Task: estimate the HISS+SOC result for Cu₇Ge (space group No. 225) (under +0.75% shear between [110] and [001]).
Answer: computed VBM–CBM gap 0.00 eV

Task: estimate the HSEsol result for La₃Zn₂Ga (space group No. 123).
Answer: computed VBM–CBM gap 0.00 eV

Task: estimate the HISS+SOC result for InAlAsSb (space group Pmm2) (-1.2% uniaxial strain along [010]).
Answer: computed VBM–CBM gap 1.13 eV

Q: What does r2SCANh give for Cs₂KRbCa₄Sb₄ (space group No. 107) (uniaxially strained by -1% along [100])?
A: The computed VBM–CBM gap is 2.37 eV.

Task: estimate the HSE result for Sn₂GeSiO₈ (space group No. 12).
Answer: computed VBM–CBM gap 3.41 eV

Q: What does r²SCAN give for CsK3Te2 (space group P-4m2)?
A: The computed VBM–CBM gap is 2.26 eV.

Q: What does r²SCAN give for α-SrSiO₃?
A: The computed VBM–CBM gap is 5.33 eV.

Q: What does HSE06+D3(BJ) give for ZrSe₃ (space group No. 11) (ε_biax = -1.5% in the (001) plane)?
A: The computed VBM–CBM gap is 0.35 eV.
Measurements on unstrained ZrSe3 (ZrSe3 type, P21/m) find an optical gap of 1.2 eV (optical absorption).

Task: estimate the HSE result for orthorhombic-II ZrO₂.
Answer: computed VBM–CBM gap 4.46 eV
Experiment gives ZrO2 (phase not stated) a band gap of 5.8 eV (indirect).

Task: estimate the HSE result for Ru₃Ni (space group No. 25).
Answer: computed VBM–CBM gap 0.00 eV

Task: estimate the vdW-DF3-opt2 result for Zr₂AuAg (space group No. 123).
Answer: computed VBM–CBM gap 0.00 eV

Task: estimate the AM05 result for Ba₂Sr₃Pd (space group No. 71) (ε_biax = -2.4% in the (001) plane).
Answer: computed VBM–CBM gap 0.00 eV

Q: What does GGA-PBEsol give for HfTi₂Au (space group No. 123)?
A: The computed VBM–CBM gap is 0.00 eV.

Q: What does LDA+U give for Al3VO4Cl4 (space group Fmm2) (on the lattice of Sc3VO4Cl4)?
A: The computed VBM–CBM gap is 1.97 eV.

Task: estimate the HSE result for CdTiTeO6 (space group P312).
Answer: computed VBM–CBM gap 3.71 eV

Q: What does HSE give for SrLaAu₂Sn₂ (space group No. 12)?
A: The computed VBM–CBM gap is 0.00 eV.

Task: estimate the HSE result for LaRu₂SiAs (space group No. 107) (ε_biax = -1% in the (001) plane).
Answer: computed VBM–CBM gap 0.00 eV

Task: estimate the HSE result for GeSb2STe3 (space group R3m).
Answer: computed VBM–CBM gap 0.37 eV

Task: estimate the optB86b-vdW result for BaSiP₂O₈ (space group No. 12) (at a pressure of 6 GPa).
Answer: computed VBM–CBM gap 5.84 eV

Task: estimate the r2SCAN0 result for CdSiP₂ (space group No. 122).
Answer: computed VBM–CBM gap 2.80 eV
In the lab, it shows a band gap of 2.2 eV.

Q: What does WC give for NaScS2 (space group R3m) (on the lattice of NaAlS2)?
A: The computed VBM–CBM gap is 1.14 eV.

Q: What does GW (G₀W₀@r2SCAN) give for ZrGeO4 (space group Cmmm)?
A: The computed VBM–CBM gap is 3.28 eV.

Q: What does SOGGA11 give for YZrCu₂Sn₂ (space group No. 187)?
A: The computed VBM–CBM gap is 0.00 eV.

Task: estimate the LDA result for chalcopyrite AgAlS₂.
Answer: computed VBM–CBM gap 1.80 eV
Experiment gives it a band gap of 3.13 eV (chalcopyrite).